Computed values

PBEsol-1/2 gives orthorhombic CsTmCdTe3 (space group Cmcm, orthorhombic) (on the r2SCAN+rVV10 structure) (remark: 4f levels left out) a calculated energy band gap of 2.7 eV. When it is measured, the band gap is 2.01 eV (orthorhombic).
HSEsol predicts that hexagonal K3SmGa3B12S12I (space group P6_322, hexagonal) (remark: 4f levels left out) has a calculated minimum direct band gap of 3.40 eV. Measurements on K3SmGa3B12S12I (P6322) find an optical gap of 2.35 eV (diffuse reflectance).
PBE0 gives AlB2-type ZrB2 (space group P6/mmm) a ΔE_f of -1.1 eV per atom. Measurements on it find a formation enthalpy of -320.6 kJ/mol (298 K).
revPBE predicts that trigonal Li2ZrF6 has a highest Γ-point phonon frequency including LO-TO splitting of 580 cm-1.